Calculated properties

1. bare InP(110), surface In atom (bonded to 3 P, and to Br of the adsorbate; 0.2 Å below the adsorbate-free surface's top heavy atom) beside reacted HBr (split into Br (on In) and H (on P)), coverage 0.68 per nm²: PBEsol ΔSCF on r²SCAN+rVV10 geometries (remark: its lab check passed, but had no case like this; other products may be lower) In 3d5/2 core-level shift with respect to the substrate line -0.28 eV
2. hydroxylated α-Al2O3(0001) surface with 15.3 bridging OH groups per nm², In atom (bonded to 3 Cl, and to 2 O of the surface) of intact adsorbed InCl3, coverage 0.73 × 10¹⁴ cm⁻²: HSE06 ΔSCF on r²SCAN+rVV10 geometries (remark: not checked against measurements) ΔEB(In 3d5/2) relative to In bound to 3 Cl in InCl3(g) -3.96 eV
3. clean surface of InGaZnO4 in the amorphous phase, surface In atom (bonded to 4 O, and to N of the adsorbate; 1.0 Å below the adsorbate-free surface's top heavy atom) beside intact adsorbed In(NMe2)3, coverage 0.86 × 10¹⁴ cm⁻²: HSE06 ΔSCF on r²SCAN+rVV10 geometries (remark: its lab check passed, but had no case like this; one small patch, and a learned potential made the glass) In 3d5/2 core-level shift with respect to the substrate line -0.18 eV
4. fluorinated bixbyite In2O3(111), with 3.4 bridging F per nm², surface In atom (bonded to 4 O and 2 F; 1.2 Å below the surface's top heavy atom; one of 3 alike): PBEsol ΔSCF on r²SCAN+rVV10 geometries (remark: its lab check passed, but had no case like this) In 3d5/2 core-level shift with respect to the substrate line 0.51 eV
5. a-SiO2 functionalized with OH at 4.1 groups/nm², In atom (bonded to 3 Cl, and to O of the surface) of intact adsorbed InCl3, coverage 0.69 × 10¹⁴ cm⁻²: PBEsol ΔSCF on r²SCAN+rVV10 geometries (remark: not checked against measurements; one small patch, and a learned potential made the glass; the surface is metastable, as it has a lower form) ΔEB(In 3d5/2) relative to In bound to 3 Cl in InCl3(g) -1.58 eV
6. clean Si(100)-p(2×2) with buckled dimers, In atom (bonded to Cl, and to 2 Si of the surface) of intact adsorbed InCl3, coverage 0.85 × 10¹⁴ cm⁻²: HSE06 ΔSCF on r²SCAN+rVV10 geometries (remark: not checked against measurements; partly dissociated, with a bond stretched by over 18%; at best metastable, as a reacted form is lower) ΔEB(In 3d5/2) relative to In bound to 3 Cl in InCl3(g) -3.79 eV
7. Ru(0001), with a quarter layer of O in hcp hollows (2×2), In atom (in CH3In; bonded to C, and to 3 Ru of the surface) of reacted InMe3 (split into CH3In (on Ru) and 2 × CH3 (on Ru)), coverage 0.99 per nm²: r²SCAN ΔSCF on r²SCAN+rVV10 geometries (remark: not checked against measurements; other products may be lower) core-level In 3d5/2 binding-energy shift (relative to In bonded to 3 C in gaseous InMe3, after adding the adsorbate-free surface's work function) -1.28 eV, initial-state part of the In 3d5/2 shift (relative to In bonded to 3 C in gaseous InMe3, after adding the adsorbate-free surface's work function) 1.86 eV, final-state (screening) part of the In 3d5/2 shift (relative to In bonded to 3 C in gaseous InMe3, after adding the adsorbate-free surface's work function) -3.14 eV
8. NH2/NH-terminated β-Si3N4(0001) with 6.0 NH2 nm⁻² and 6.0 NH nm⁻², In atom (in CH5InN; bonded to N and C, and to 3 N of the surface) of the adsorbed product of the step N-InMe2* + NH3 → N-InMe(NH2)* + CH4 (earlier: InMe3 binds at N-H and loses Me as CH4), coverage 0.67 × 10¹⁴ cm⁻²: r²SCAN ΔSCF on r²SCAN+rVV10 geometries (remark: not checked against measurements; the product may have lower forms) XPS chemical shift of In 3d5/2 referenced to In bound to 3 C in gaseous In(CH3)3 -2.49 eV, initial-state part of the In 3d5/2 shift (relative to In bonded to 3 C in gaseous InMe3) -1.21 eV, final-state (screening) part of the In 3d5/2 shift (relative to In bonded to 3 C in gaseous InMe3) -1.28 eV
9. adsorbate-free (111) surface of CoSi2 with Si/Co/Si as its top three atomic layers, In atom (bonded to 3 Cl, and to Co and Si of the surface) of intact adsorbed InCl3, coverage 0.91 × 10¹⁴ cm⁻²: r²SCAN ΔSCF on r²SCAN+rVV10 geometries (remark: not checked against measurements; at best metastable, as a reacted form is lower) ΔEB(In 3d5/2) relative to In bound to 3 Cl in InCl3(g), with the adsorbate-free work function φ added to the Fermi-referenced EB -3.30 eV, initial-state component of the In 3d5/2 XPS chemical shift with respect to In coordinated by 3 Cl in gaseous InCl3, after addition of the adsorbate-free substrate's work function -0.51 eV, core-hole relaxation component of the indium 3d5/2 binding energy shift relative to In bonded to 3 Cl in an isolated InCl3 molecule, vacuum-aligned by adding the work function of the adsorbate-free slab -2.79 eV
10. clean (111) surface of copper, In atom (in C6H15InN; bonded to 2 C, and to 3 Cu of the surface) of reacted (3-dimethylaminopropyl)dimethylindium (split into C6H15InN (on Cu) and CH3 (on Cu)), coverage 1.14 × 10¹⁴ cm⁻²: RPBE ΔSCF on r²SCAN+rVV10 geometries (remark: not checked against measurements; other products may be lower) core-level In 3d5/2 binding-energy shift (relative to In bonded to 3 C and N in gaseous InMe2(dmp), after adding the adsorbate-free surface's work function) -0.76 eV